DFT results

| formula | symmetry | system | theory | remark | result | observed |
|---|---|---|---|---|---|---|
| Al$_{8}$P$_{5}$BiAs$_{2}$ | Pm | - | MACE-MPA-0 (machine-learned potential) | - | formation energy per atom -0.46 eV/atom | - |
| CoNi2 | I41/amd | (001) surface, 5.2 Å film | DFT-r2SCAN | doubtful: the k-mesh, or the interpolation on it, may be too coarse | average DOS within approximately ±0.2 eV of the Fermi level 1.074 states/eV per atom | - |
| LiBa$_{2}$AlS$_{4}$ | P2$_{1}$/m | - | PET-OMat-S (machine-learned potential) | - | formation energy per atom -1.72 eV/atom | - |
| Ge2O3 | - | S substituting for O in a sheet, 1 in 18 | DFT-HSE06 | doubtful: it includes the strain energy of another functional's geometry | energy of substitution 2.98 eV | - |
| LaIr$_{3}$Pt$_{2}$ | P6/mmm | La-site K (KLa), site fraction 1/6 | DFT-r2SCAN | - | length of lattice vector a 5.366 Å; c-axis length 4.340 Å; average distance from the impurity site to the 18 nearest atoms 3.334 Å; relative change in volume per atom -0.124 % | - |
| Cu2ZnSiS2Te2 | Fmm2 | - | DFT-PBEsol | - | formation energy per atom -0.31 eV/atom | - |
| NaBa$_{3}$IrO$_{6}$ | R$\bar{3}$c | - | DFT-r2SCAN | - | length of lattice vector a 10.15 Å; c-axis length 11.87 Å | a = 10.128, c = 11.905 Å (K4CdCl6 type) |
| orthorhombic Ba$_{2}$SiO$_{4}$ | Pnma | Ba-site Sr (SrBa) (7-fold site), site fraction 1/8 | DFT-r2SCAN | - | energy of substitution -0.17 eV | - |
| Rb$_{3}$As$_{2}$ | C2/c | Rb-site Ba (BaRb) (10-fold site), site fraction 1/18 | DFT-HSE06 | - | average DOS within approximately ±0.4 eV of the Fermi level 0.694 states/eV per atom | - |
| Ti$_{2}$WCu(110) slab | P4/mmm | 6.7 Å thick film | vdW-DF2 | - | computed energy band gap 0.00 eV | - |
| MnRh$_{2}$Al$_{3}$(101) slab | P4/mmm | 11.2 Å thick film | DFT-HSE06 | - | net magnetic moment μ 0.53 μ_B/atom | - |
| RaGa2Br6 | - | sheet | MS1 | - | E$_{vac}$ − E$_{CBM}$ 3.17 eV | - |